Calculated properties

According to r²SCAN+D4, Cd(OH)2 (Cmc21) has a density of 5.07 g cm⁻³ and an energy relative to the most stable decomposition products of 26 meV atom⁻¹. As measured, Cd(OH)2 (P-3m1) has a density of 4.79 g/cm³ (given as specific gravity).

At the hybrid DFT (HSE06) level, orthorhombic IrSbS (Pmn21, No. 31) shows a calculated energy gap of 1.25 eV.